La2C2S (C2/c) by r2SCAN meta-GGA => calculated band gap 0.00 eV
Ag3Au2 (Immm) by r2SCAN meta-GGA => nearest-neighbour Ag–Ag distance 2.89 angstrom, dNN(Ag–Au) 2.89 angstrom
ZnNi2Se3 (P-3m1, No. 164) by r2SCAN meta-GGA => L* 79, a* 0.00, CIELAB b* (+ yellow, − blue) 2, CIELAB chroma 2
Ba6PdAg3 (P2_1/c, No. 14) by r2SCAN meta-GGA => mean atomic volume 43.0 Å³/atom
Mg8CuZn4 (I4/m, No. 87) by r2SCAN meta-GGA => enthalpy of formation -0.02 eV atom⁻¹
Cs2Zn3I8 (Cm, No. 8) by r²SCAN+rVV10 => mean atomic volume 40.9 Å³/atom
Fe(H3PO4)2(H2PO4)2 (P-1, No. 2) by r²SCAN+U+rVV10 => dNN(H–O) 0.98 angstrom, dNN(P–O) 1.51 angstrom, dNN(Fe–O) 2.07 angstrom
ZrCuZn3 (P2_1/m, No. 11) by r2SCAN meta-GGA => average Bader charge of Zr 1.43 e, average Bader charge of Cu -0.34 e, average Bader charge of Zn -0.36 e
PdZnIn (Cmcm) by r2SCAN meta-GGA => average QTAIM atomic volume of Pd 19.0 Å³, average QTAIM atomic volume of Zn 13.4 Å³, average QTAIM atomic volume of In 19.3 Å³
NiRh4Zn2Ge (P4/mmm) by r2SCAN meta-GGA => bandwidth of hyperbolic dispersion 0.00 eV, ⟨ε2^inter⟩ (800–2500 nm) 34
BaYAgSe3 (Cmcm) by HSE06 hybrid DFT => calculated direct band gap 2.38 eV, calculated band-gap energy (incl. SOC) 1.99 eV
MnMoF6 (P-1, No. 2) by r²SCAN+U shifted to the HSE06 gap => n (λ = 589 nm, E at 39° to b) 1.59, real part of the refractive index at 589 nm with the electric field 32° off the a axis 1.63, principal index of refraction at λ = 589 nm with vibration direction 41° from c 1.79
Ca6P2NBr3 (C2/m, No. 12) by r²SCAN+rVV10 => effective electron mass at 13° to the [10−1] direction 0.50 m₀, effective electron mass at 10° to the [101] direction 0.61 m₀, b-axis electron effective mass 0.65 m₀
NdNiGe2 (Cmcm, No. 63) by r2SCAN meta-GGA => DOS at the Fermi level 0.42 per eV per atom
Li13P4N10Cl3 (Fm-3m) by r2SCAN meta-GGA => dE_g/dP 51.8 meV/GPa, calculated bandgap volume deformation potential αV -3.76 eV, calculated direct-gap volume deformation potential aV -4.33 eV, B 72.6 GPa
Co5Ir (Pmmn, No. 59) by r2SCAN meta-GGA => mean atomic volume 11.6 Å³/atom
Y2CoO5 (Pnma, No. 62) by r²SCAN+U => Co magnetic moment 2.35 μB
ZrRuRhGa (F-43m) by r2SCAN meta-GGA => optical dielectric constant (real part, 633 nm) 9.1, absorptive part ε2 of the complex permittivity for 633 nm light 24
CsRbTiF6 (P312, No. 149) by r2SCAN meta-GGA => EFG Vzz (F) 4.71 ×10²¹ V/m², F quadrupolar asymmetry parameter ηQ 0.15
Y2InSn (P2_1/m, No. 11) by r2SCAN meta-GGA => yttrium 4d density of states at the Fermi energy per eV per yttrium atom 1.03, indium 5s density of states at the Fermi energy per eV per indium atom 0.010, indium 5p density of states at the Fermi energy per eV per indium atom 0.33, tin 5s density of states at the Fermi energy per eV per tin atom 0.010, tin 5p density of states at the Fermi energy per eV per tin atom 0.21
ScMg2Pd9 (P4/mmm, No. 123) by r2SCAN meta-GGA => R(450 nm) 63 %, R(550 nm) 60 %, R(633 nm) 51 %, R(650 nm) 50 %
C17H15ClN2O5 (P-1, No. 2) by r²SCAN+rVV10 shifted to the HSE06 gap => n∞ 1.85, optical permittivity ε_opt 3.41, index of refraction n for 589 nm light 1.95, optical birefringence (λ → ∞) 0.494, birefringence Δn at 589 nm 0.671, absorption threshold for vertical transitions at α = 1 μm⁻¹ 2.80 eV
SrPH (R3m) by r2SCAN meta-GGA => dNN(P–H) 1.44 angstrom, dNN(Sr–H) 2.70 angstrom
C12H18CuN4O4 (P2_1, No. 4) by r²SCAN+rVV10 => average Bader charge of N -1.23 e, average Bader charge of H 0.23 e, average Bader charge of Cu 1.08 e, average Bader charge of C 0.40 e, average Bader charge of O -1.27 e